First-principles data

Calculations on B1 YS with r2SCAN+rVV10 yield a calculated density of 4.81 g/cm^3, an energy above the lowest-energy combination of other phases of -35 meV atom⁻¹, an E_coh of 6.02 eV per atom and a DOS at the Fermi level of 0.44 per eV per atom. Measurements on it find a density of 4.95 g/cm³.
With r2SCAN, we obtain for Ta3WC4 (Pm-3m) a calculated density of 14.73 g/cm^3, an energy above the lowest-energy combination of other phases of 123 meV atom⁻¹, an E_coh of 8.22 eV per atom and a DOS at the Fermi level of 0.35 per eV per atom.
Calculations on U (Fm-3m) (NM calculation) with PBE yield a calculated density of 18.22 g/cm^3, an E_coh of 5.88 eV per atom and a DOS at the Fermi level of 5.099 per eV per atom. Measurements on U (Cmcm) find a cohesive energy of 535.6 kJ/mol (atomisation enthalpy at 298 K). Measurements on U (base-centred orthorhombic, Cmcm) find a density of 19.07 g/cm³ (293 K).
Calculations on MgTl (R-3m) with r2SCAN yield a calculated density of 7.69 g/cm^3, an energy above the lowest-energy combination of other phases of 25 meV atom⁻¹, an E_coh of 1.92 eV per atom and a DOS at the Fermi level of 0.37 per eV per atom.
With PBE, we obtain for AcTc4Si2 (Cmmm) a calculated density of 8.93 g/cm^3, an energy above the lowest-energy combination of other phases of -120 meV atom⁻¹, an E_coh of 6.21 eV per atom and a DOS at the Fermi level of 0.82 per eV per atom.
With r2SCAN+rVV10, we obtain for RbKCuP (Pbcm) a calculated density of 3.38 g/cm^3, an energy above the lowest-energy combination of other phases of 2 meV atom⁻¹ and an E_coh of 2.77 eV per atom.
Calculations on Co4Zn5Ge3 (P4mm) with r2SCAN yield a calculated density of 7.90 g/cm^3, an E_coh of 3.15 eV per atom and a DOS at the Fermi level of 0.363 per eV per atom.
With r2SCAN, we obtain for TmPdIn (P-62m) a calculated density of 10.27 g/cm^3, an energy above the lowest-energy combination of other phases of -32 meV atom⁻¹ and a DOS at the Fermi level of 0.75 per eV per atom.
Calculations on WO2I2 (I4/mmm) with vdW-DF-cx yield a calculated density of 6.41 g/cm^3, an energy above the lowest-energy combination of other phases of -37 meV atom⁻¹ and a DOS at the Fermi level of 0.21 per eV per atom. Measurements on WO2I2 (monoclinic) find a density of 6.39 g/cm³ (298 K).
Calculations on CsCl-type CsH (Pm-3m) with r2SCAN yield a calculated density of 4.01 g/cm^3, an energy above the lowest-energy combination of other phases of 15 meV atom⁻¹ and an E_coh of 1.75 eV per atom. Experiment gives CsH (Fm-3m) a cohesive energy of 82.7 kcal/mol (298 K). Experiment gives CsH (cubic, Fm-3m) a density of 3.41 g/cm³.
Calculations on LuI2 (P-3m1) with r2SCAN+rVV10 yield a calculated density of 7.02 g/cm^3, an energy above the lowest-energy combination of other phases of 138 meV atom⁻¹, an E_coh of 3.73 eV per atom and a DOS at the Fermi level of 0.52 per eV per atom.
With r2SCAN, we obtain for CsBi2F7 (Cmmm) a calculated density of 5.78 g/cm^3, an energy above the lowest-energy combination of other phases of 21 meV atom⁻¹ and an E_coh of 3.84 eV per atom.
With r2SCAN, we obtain for Na8(O2)(PO4)2 (C2/m) a calculated density of 2.63 g/cm^3, an energy above the lowest-energy combination of other phases of 48 meV atom⁻¹ and an E_coh of 4.28 eV per atom.
With rev-vdW-DF2, we obtain for Na2ZrBr6 (R-3) a calculated density of 3.76 g/cm^3 and an energy above the lowest-energy combination of other phases of -11 meV atom⁻¹.
Calculations on BaSnI4 (C2/m) with r2SCAN+rVV10 yield a calculated density of 4.64 g/cm^3, an energy above the lowest-energy combination of other phases of 61 meV atom⁻¹ and an E_coh of 3.17 eV per atom.
Calculations on Zn3AsICl2 (Pm) with r2SCAN+rVV10 yield a calculated density of 4.19 g/cm^3, an energy above the lowest-energy combination of other phases of 15 meV atom⁻¹ and an E_coh of 2.56 eV per atom.
With r2SCAN+rVV10, we obtain for PbCdBr3 (P-3m1) a calculated density of 5.52 g/cm^3 and an E_coh of 2.63 eV per atom.
Calculations on Y3PbC (Pm-3m) with r2SCAN+rVV10 yield a calculated density of 6.89 g/cm^3, an E_coh of 5.51 eV per atom and a DOS at the Fermi level of 0.44 per eV per atom.
Calculations on VGa2 (I4_1/amd) with r2SCAN yield a calculated density of 7.19 g/cm^3, an energy above the lowest-energy combination of other phases of 104 meV atom⁻¹, an E_coh of 3.62 eV per atom and a DOS at the Fermi level of 0.38 per eV per atom.
Calculations on PdPt6Ga2 (P6_3/mcm) with PBEsol yield a calculated density of 17.70 g/cm^3 and a DOS at the Fermi level of 0.77 per eV per atom.
With r2SCAN+rVV10, we obtain for CsNa3U4Mo2O20 (P-1) a calculated density of 5.82 g/cm^3, an energy above the lowest-energy combination of other phases of 6 meV atom⁻¹ and an E_coh of 6.06 eV per atom.
Calculations on Ca2YO2(PO4) (Cmc21) with r2SCAN yield a calculated density of 3.68 g/cm^3, an energy above the lowest-energy combination of other phases of 41 meV atom⁻¹ and an E_coh of 6.16 eV per atom.
Calculations on CsY2Te3 (P-3m1) with PBE yield a calculated density of 5.33 g/cm^3, an energy above the lowest-energy combination of other phases of 10 meV atom⁻¹, an E_coh of 4.11 eV per atom and a DOS at the Fermi level of 0.31 per eV per atom.
With r2SCAN+rVV10, we obtain for NbSe2Br2 (P-1) a calculated density of 5.23 g/cm^3, an energy above the lowest-energy combination of other phases of -17 meV atom⁻¹ and an E_coh of 3.93 eV per atom.